DFT results

Within PET-MAD-S 1.6 (machine-learned potential), B2 ruthenium aluminide (uniaxial [110] strain of -1.2%) is found to have a lowest Γ-point phonon frequency excluding acoustic modes (imaginary reported as negative) of 314.2 cm-1.
Within PBE, Al$_{4}$PAs$_{3}$ in Pmm2 is found to have a lowest Γ-point phonon frequency excluding acoustic modes (imaginary reported as negative) of 87.22 cm-1, a direction-averaged optical dielectric constant of 9.200 and a n$_{avg}$ (long-wavelength limit, mean over directions) of 3.033.
SnPBr in P3m1 was studied in LDA, where its lowest Γ-point phonon frequency excluding acoustic modes (imaginary reported as negative) equals 46.04 cm-1.
tetra-auricupride (AuCu) ((001) in-plane biaxial strain of +2%, no out-of-plane cell relaxation) was studied in PET-OMat-S (machine-learned potential), where its lowest Γ-point phonon frequency excluding acoustic modes (imaginary reported as negative) equals 135.4 cm-1.
Within r2SCAN, B2 ScRu in Pm-3m (+1.5% biaxial strain in the (001) plane) is found to have a lowest Γ-point phonon frequency excluding acoustic modes (imaginary reported as negative) of 208.4 cm-1.
SmMn$_{2}$Si$_{2}$ in I4/mmm ((001) in-plane biaxial strain of -3%, no out-of-plane cell relaxation) was studied in PBEsol, where its lowest Γ-point phonon frequency excluding acoustic modes (imaginary reported as negative) equals 167.5 cm-1.
Within SevenNet-l3i5 (machine-learned potential), rutile titanium dioxide in P4$_{2}$/mnm ((001)-plane biaxial strain: +0.75%) is found to have a lowest Γ-point phonon frequency excluding acoustic modes (imaginary reported as negative) of -134.0 cm-1.
Within PET-MAD-S 1.6 (machine-learned potential), In3GaNSb3 in Amm2 is found to have a lowest Γ-point phonon frequency excluding acoustic modes (imaginary reported as negative) of 37.32 cm-1.
Within r2SCAN, CoAgAl$_{2}$ in P4/mmm (uniaxial [001] strain of +1%) is found to have a lowest Γ-point phonon frequency excluding acoustic modes (imaginary reported as negative) of 88.73 cm-1.
Measurements on unstrained ZnS (zincblende, F-43m) find an electronic permittivity of 5.14. hexagonal zinc sulfide ((0001)-plane biaxial strain: -2%) was studied in PBE, where its lowest Γ-point phonon frequency excluding acoustic modes (imaginary reported as negative) equals 70.80 cm-1 and its direction-averaged optical dielectric constant equals 5.855.
Within LDA, NiZnSn$_{2}$ in P$\bar{3}$m1 ((0001) in-plane biaxial strain of -3%, no out-of-plane cell relaxation) is found to have a lowest Γ-point phonon frequency excluding acoustic modes (imaginary reported as negative) of 154.2 cm-1.
Within MACE-MPA-0+D3(BJ) (machine-learned potential), CdAl$_{2}$Te$_{4}$ in Fd$\bar{3}$m is found to have a lowest Γ-point phonon frequency excluding acoustic modes (imaginary reported as negative) of 40.11 cm-1.
ZrCoGe$_{2}$Si$_{2}$ in C2 was studied in MACE-MPA-0 (machine-learned potential), where its lowest Γ-point phonon frequency excluding acoustic modes (imaginary reported as negative) equals -73.62 cm-1.
HZO in I$\bar{4}$m2 ([110], [001] shear strain component = +3%) was studied in r2SCAN, where its lowest Γ-point phonon frequency excluding acoustic modes (imaginary reported as negative) equals 131.2 cm-1, its direction-averaged optical dielectric constant equals 3.999 and its n$_{avg}$ (long-wavelength limit, mean over directions) equals 2.000.
Cu$_{2}$AgAl in Fm$\bar{3}$m was studied in MACE-MPA-0 (machine-learned potential), where its lowest Γ-point phonon frequency excluding acoustic modes (imaginary reported as negative) equals 133.0 cm-1.
Li$_{2}$TaSbO$_{6}$ in R3 ([0001], [11$\bar{2}$0] shear strain component = +4.5%) was studied in PBEsol, where its lowest Γ-point phonon frequency excluding acoustic modes (imaginary reported as negative) equals 159.6 cm-1, its direction-averaged optical dielectric constant equals 4.647 and its n$_{avg}$ (long-wavelength limit, mean over directions) equals 2.156.